{"compound": "MgCl₂ surface with (101̄4) orientation", "system": "reaction Mg(acac)* + Cl* + Hacac(g) → Mg(acac)2* + HCl(g) at a top Mg atom (originally bonded to 5 Cl), 1.56 nm² surface cell", "method": "ωB97M-V//r2SCAN+rVV10", "remark": "not checked against measurements", "reaction energy of the ligand's uptake [eV]": -0.35}